Task: estimate the r2SCAN result for the (110) surface of ScNi5Al4 in P4/mmm (8.2 Å film).
Answer: WF 4.36 eV

Q: What does r2SCAN give for the monoclinic Au8InSn2(100) surface in C2/m, monoclinic (14.7 Å thick)?
A: The WF is 4.54 eV.

Task: estimate the HSE06 result for a (111) film of Hf2Co6B (~9 Å thick, indexed on the ordered crystal's axes) (remark: doubtful).
Answer: WF 4.26 eV

Q: What does r2SCAN give for the (11-20) surface of Hf2CSi in P63/mmc (6.5 Å film)?
A: The WF is 3.31 eV.